{"compound": "amorphous SiO2 with 4.1 OH per nm²", "system": "reaction Ru(tmm)(CO)3 → Ru(tmm)(CO)2* + CO (Ru(tmm)(CO)3 = tricarbonyl(trimethylenemethane)ruthenium) at a full inhibitor layer of octylphosphonic acid (bound by OctPO3H2 + OH* → PC8H18O3* + H2O; 4.1 per nm²), less one molecule per cell,, 1.45 nm² cell", "method": "r2SCAN+rVV10", "remark": "not checked against measurements; one patch of a glass that a learned potential made; the reference layer relaxed to a lower form; the slab has a lower form", "reaction energy (from the separated reactants to the adsorbed products) [eV]": 1.61}
{"compound": "amorphous HfO2 with 6.7 OH per 100 Å² of surface", "system": "HfCl4 adsorbed on a full inhibitor layer of butanoic acid (bound by nPrCOOH + OH* → C4H7O2* + H2O; 5.0 per nm²), 1.19 nm² supercell", "method": "transition-state theory on r2SCAN+rVV10", "remark": "not checked against measurements; one patch of a glass that a learned potential made; with estimated vibrations", "log10 of the rate constant of molecular desorption in s⁻¹ (150 °C)": 12.3}
{"compound": "Ge(100)-(2×1), with one H on each dimer atom", "system": "reaction Ge-H* + Ru(EtCp)2 → Ge-Ru(EtCp)* + EtCpH (Ru(EtCp)2 = bis(ethylcyclopentadienyl)ruthenium), 1.28 nm² cell, gas at 10 Pa", "method": "transition-state theory on HSE06-D3(BJ)//r2SCAN+rVV10", "remark": "r2SCAN+rVV10 missed its lab check on sticking probabilities; a lower path may exist; with estimated vibrations", "log10 of the rate constant of the reaction from the adsorbed state in s⁻¹ (250 °C)": -3.3}
{"compound": "amorphous MoO3 with 4.1 OH per nm² (a model of molybdenum's native oxide)", "system": "reaction [C4H9S]* + Ru(tmm)(CO)3 → [C4H9S]Ru(tmm)(CO)2* + CO (Ru(tmm)(CO)3 = tricarbonyl(trimethylenemethane)ruthenium) at a full inhibitor layer of butanethiol (bound by BuSH + OH* → C4H9S* + H2O; 4.1 per nm²), 1.46 nm² cell, gas at 10 Pa", "method": "transition-state theory on rev-vdW-DF2//r2SCAN+rVV10", "remark": "not checked against measurements; from a constrained structure, not a true saddle; one patch of a glass that a learned potential made; with estimated vibrations", "log10 of the net rate per site in s⁻¹, ignoring competing reactions (150 °C)": -21.1, "log10 of the net rate per site in s⁻¹, ignoring competing reactions (250 °C)": -17.0, "log10 of the net rate per site in s⁻¹, ignoring competing reactions (350 °C)": -14.2}